At the r²SCAN+rVV10 level, monoclinic (P21/c) Hf0.5Zr0.5O2 with uncompensated vacancies on 1.56% of the O sites (clamped to the polar phase's (111) plane at 0% biaxial strain, in its own lowest orientation, one quasi-random Hf16Zr16O63 cell) (remark: the monoclinic phase is strongly distorted) shows an in-plane film stress, averaged over the two in-plane directions (tensile > 0) of 3.1 GPa. According to r²SCAN+rVV10, wurtzite GaN with In on 8.33% of the cation sites ((0001) film at -3% biaxial strain, one quasi-random Ga44In4N48 cell) has an in-plane film stress, averaged over the two in-plane directions (tensile > 0) of -14.4 GPa.